Computed values

r²SCAN predicts that LaFeN3 in C2/m has a largest local spin moment inside an integration sphere of 1.79 μB.

r2SCAN+U predicts that monoclinic MnTeO4 in P21/c has a largest local spin moment inside an integration sphere of 4.21 μB and an energy by which the best altermagnetic configuration is favored over the best non-altermagnetic one of -3.3 meV per magnetic atom.